r2SCAN predicts that the (010) surface of SrCaSnN in Cmcm (ending in half a plane of Sr over N) has an electron work function of 2.06 eV.

r2SCAN+rVV10 predicts that the (100) facet of ZnInGeAs3 in Cm, no. 8 (InAs-terminated, with Ge beneath) has an electron work function of 3.91 eV.

r2SCAN predicts that the (10-11) facet of C14 TiCr2 in P63/mmc, no. 194 (Cr-terminated, with TiCr beneath) has an electron work function of 3.46 eV.

r2SCAN gives the (0001) facet of Ti5Si in R32, no. 155 (Ti-terminated, with Si beneath) an electron work function of 4.08 eV.